First-principles data

formula & case & theory & remark & result \\
\hline
α-cristobalite SiO$_2$(101) slab with single (Q3) silanols at a coverage of 4.9 nm⁻² & Mo atom (in C8H18MoN2; bonded to 2 N, and to O of the surface) of the adsorbed product of the step O-Mo(NtBu)2(NMe2)* + H → O-Mo(NtBu)2* + HNMe2 (earlier: Mo(NtBu)2(NMe2)2 binds at O-H and loses NMe2 as HNMe2), coverage 0.61 per nm² & r2SCAN on r2SCAN+rVV10 geometries & the product may have lower forms & ground-state Bader charge of Mo 1.97 e; QTAIM charge of Mo in the presence of the core hole, including the hole's charge 1.79 e; ground-state spin moment localized on Mo 0.84 μB; site-resolved Mo spin moment after core-hole creation 0.91 μB; change in adsorbate Bader electron population from the ground state to the core-hole state (overestimates electron transfer) 0.27 \\
substitutional Si at a lattice site 2.3 Å below the stepped Ru(10-15) surface & - & rev-vdW-DF2 & - & vertical offset of Si above the highest atoms of the clean substrate -2.36 Å; Si offset from the lattice site 0.07 Å; nearest Si–Ru separation 2.49 Å; Si Bader charge 0.62 e; Δr$_{max}$ (host atoms) 0.14 Å \\